MoCr$_2$ (P6$_3$/mmc), (10-10)-oriented surface, film 4.1 angstroms in thickness; DFT (r2SCAN); surface energy 3.25 J/m²
Rh (Fm-3m), (001) surface, 17.0 Å film; CHGNet 0.3.0 (machine-learned potential); surface energy 1.78 J/m²